Computed values

Q: What does optB86b-vdW give for the (010) surface of WAlO4 (Cmmm) (13.3 Å film)?
A: The workfunction is 5.31 eV.

Task: estimate the HSE06 hybrid DFT result for a (010)-cut slab of AgAuCuSn (thickness ≈ 9 Å, indices referred to the ordered cell, Pd substituted for the outermost Ag).
Answer: workfunction 4.69 eV

Task: estimate the DFT (PBEsol) result for a (100)-cut slab of Cu₈Al (~8 Å thick ({110} of the parent cubic lattice), outermost Cu replaced by Co).
Answer: workfunction 4.57 eV

Q: What does r2SCAN meta-GGA give for the (100) Hf₆FeNi surface (No. 139) (8.9 Å thick)?
A: The workfunction is 3.83 eV.

Task: estimate the HSE06 hybrid DFT result for the (11-20) ScCo₂ZnGe₂ surface (No. 164) (4.0 Å thick).
Answer: workfunction 4.48 eV

Task: estimate the r2SCAN meta-GGA result for the (100) Pt₂Pd₃Zn₂ surface (No. 12) (8.7 Å thick).
Answer: workfunction 4.75 eV

Q: What does r2SCAN meta-GGA give for the (10-10) Pt₂AuSn₆ surface (No. 162) (11.5 Å thick)?
A: The workfunction is 4.35 eV.

Q: What does HSE06 hybrid DFT give for a (001)-cut slab of DyTiGe (ca. 8 Å thick, outermost dysprosium exchanged for lutetium)?
A: The workfunction is 3.08 eV.

Q: What does r²SCAN+SOC give for the (110) NbMo₂Pt surface (No. 40) (10.2 Å thick)?
A: The workfunction is 4.34 eV.

Task: estimate the HSE06 hybrid DFT result for the (110) surface of Ag3Al7 (C2/m) (11.5 Å film).
Answer: workfunction 4.02 eV

Q: What does DFT (PBEsol) give for a (110)-cut slab of ZrAg₄ (~14 Å thick ({210} of the parent cubic lattice), outermost Ag replaced by Cu)?
A: The workfunction is 4.83 eV.

Q: What does DFT (PBEsol) give for the (100) surface of HfMoGe (Pnma) (13.9 Å film)?
A: The workfunction is 3.39 eV.

Q: What does HSE06 hybrid DFT give for the (110) YAlC surface (No. 63) (6.5 Å thick)?
A: The workfunction is 3.10 eV.

Q: What does r2SCAN meta-GGA give for the (110) CoPdNi₂ surface (No. 123) (3.6 Å thick)?
A: The workfunction is 4.83 eV.

Task: estimate the DFT (PBEsol) result for the (100) surface of HfNiGe2 (Pmn21) (3.9 Å film).
Answer: workfunction 4.81 eV

Task: estimate the r2SCAN meta-GGA result for the (110) Ru₄FeAl₅ surface (No. 123) (8.4 Å thick) (remark: doubtful).
Answer: workfunction 4.74 eV

Task: estimate the rVV10 result for an atomically thin sheet of SnTiNb₂S₈ (No. 8) (layer count 1).
Answer: workfunction 5.87 eV

Task: estimate the HSE06 hybrid DFT result for the (101) Ta₃WMn₂ surface (No. 123) (11.7 Å thick).
Answer: workfunction 4.02 eV

Task: estimate the HSE06 hybrid DFT result for the (001) NbPt₈ surface (No. 139) (3.9 Å thick).
Answer: workfunction 5.43 eV

Q: What does DFT (PBEsol) give for the (001) Ta₂MoGe₂Si₄ surface (No. 5) (6.6 Å thick)?
A: The workfunction is 4.17 eV.

Task: estimate the r2SCAN meta-GGA result for the (101) CaGe₃ surface (No. 139) (12.6 Å thick).
Answer: workfunction 4.19 eV

Task: estimate the AM05 result for the (11-20) NiAgF₂ surface (No. 166) (4.4 Å thick).
Answer: workfunction 3.95 eV

Q: What does HSE06 hybrid DFT give for the (110) Ti₃GaO surface (No. 63) (5.9 Å thick)?
A: The workfunction is 3.55 eV.

Task: estimate the HSE06 hybrid DFT result for the (110) Ta₂Ru surface (No. 123) (6.7 Å thick).
Answer: workfunction 4.64 eV

Task: estimate the r2SCAN meta-GGA result for a (110) film of LaYRhCu (about 10 Å thick, with Sc for the outermost La).
Answer: workfunction 3.13 eV

Task: estimate the HSE06 hybrid DFT result for the (010) surface of Ti2VSi2Ge (Cmmm) (12.8 Å film).
Answer: workfunction 3.79 eV

Task: estimate the DFT (PBEsol) result for a (100) film of Sr2IrO3 (about 7 Å thick (on the ordered crystal's own axes), with Rh for the outermost Ir).
Answer: workfunction 2.56 eV

Task: estimate the r²SCAN-L result for an atomically thin sheet of RhNi₃Se₈ (No. 164) (2 layers thick).
Answer: workfunction 5.32 eV

Q: What does HSE12s give for a (101)-cut slab of Zr₅Ga₃ (ca. 7 Å thick, outermost gallium exchanged for silicon)?
A: The workfunction is 3.57 eV.

Q: What does r2SCAN meta-GGA give for the (100) ScHfSn surface (No. 129) (6.3 Å thick)?
A: The workfunction is 3.65 eV.

Task: estimate the r²SCAN+D3(BJ)-ATM result for the (001) Ti₂Rh surface (No. 63) (10.9 Å thick).
Answer: workfunction 4.38 eV

Task: estimate the r2SCAN meta-GGA result for the (111) L12 zirconium trialuminide surface (11.8 Å thick).
Answer: workfunction 4.46 eV
Measurements on ZrAl3 (phase not stated) find a work function of 3.31 eV (1400 K, approximate).